First-principles data

Q: What does r²SCAN give for an In atom (bonded to 5 O at 2.03 to 2.29 Å) in amorphous InGaZnO4 quenched at 270 K/ps (quenched, defect-free, sample ID 3) (remark: such values missed their lab check, which had only other elements; a learned potential made the glass)?
A: The ¹¹⁵In quadrupolar coupling constant C_Q is -229 MHz and the EFG asymmetry parameter η is 0.38.